First-principles data

Formula  Symmetry  Case  Theory  Remark  Result
SiGe (71.875% Ge)/SiSn (9.375% Sn) heterojunction on Si$_{0.5}$Ge$_{0.5}$(001)  -  -  HSE06+SOC  the electron barrier from the first layer into the second missed its lab check  barrier height for electrons going from the first layer to the second layer -0.316 eV
C  Fd$\bar{3}$m  Si substitutional (SiC), under the most favorable growth conditions for the defect  r2SCAN with HSE06 band edges  -  formation energy ΔE$_f$ with the Fermi level at the center of the bandgap 5.03 eV
ZrSnO4  I-4m2  holes  HSE06+SOC  -  maximum PF/τ at 300 K 14 ×10¹⁰ W/(m K² s); maximum PF/τ at 600 K 39 ×10¹⁰ W/(m K² s); maximum PF/τ at 900 K 51 ×10¹⁰ W/(m K² s)
AlMnPdRh  I$\bar{4}$m2  -  r2SCAN+SOC  -  orbital moment per Mn atom (M ∥ c) 0.017 μ_B; orbital moment per Mn atom (M ∥ a) 0.015 μ_B